| formula | symmetry | case | functional | remark | result |
|---|---|---|---|---|---|
| monoclinic HfO2 | P21/c | Cr on Hf's site, charge 0, spin 1, about C1 symmetry, nucleus: Hf with 7 O at 2.05 to 2.26 Å, 3.28 Å from the atom with the most spin | HSE06 hybrid DFT | - | site spin magnetisation (Voronoi-cell integration) 0.004 electrons; atomic d spin population ρd (PAW sphere) 0.003 electrons |
| Si (silicon) | - | Te–vacancy pair (VSi–TeSi), charge -1, spin 1/2, about Cs symmetry, nucleus: Te with 3 Si at 2.62 to 2.64 Å, part of the defect, 3.32 Å from the atom with the most spin | DD-PBE0 on HSE06 geometries | - | site spin magnetisation (Voronoi-cell integration) 0.019 electrons |
| 4H-SiC | P63mc | O on C's site next to a vacancy of Si, 4H polytype, charge -1, spin 1/2, on the hexagonal site of C and the quasi-cubic site of Si, about C1 symmetry, nucleus: Si with 4 C at 1.83 to 1.90 Å, 1.83 Å from the atom with the most spin | r2SCAN on HSE06 geometries | - | site spin magnetisation (Voronoi-cell integration) 0.006 electrons |
| β-Si3N4 | P63/m | B on Si's site next to a vacancy of N, charge -1, spin 1/2, on the N site with 3 Si at a mean 1.73 Å, about Cs symmetry, nucleus: Si with 3 N at 1.81 to 1.83 Å, with the most spin, mean of 2 alike | PBEsol on HSE06 geometries | this charge is never the stable one | site spin magnetisation (Voronoi-cell integration) 0.276 electrons |
| Si2N2O | Cmc21 | O on N's site next to a vacancy of N, charge -1, spin 1/2, about C1 symmetry, nucleus: Si with 1 O at 1.68 Å, 2 N at 1.76 to 1.80 Å and 1 Si at 2.36 Å, 2.36 Å from the atom with the most spin | DD-PBE0 on HSE06 geometries | - | site spin magnetisation (Voronoi-cell integration) 0.211 electrons |
| alpha-quartz silica | #154 | B–As defect pair (BSi–AsSi), charge +1, spin 1/2, about C1 symmetry, nucleus: Si with 4 O at 1.59 to 1.70 Å, 1.7 Å from the atom with the most spin | HSE06 hybrid DFT | HSE06, which gave the structure, may spread the hole too far | site spin magnetisation (Voronoi-cell integration) -0.004 electrons; site-projected net spin of s character (PAW sphere) -0.002 electrons; PAW-sphere p spin population of the atom -0.005 electrons |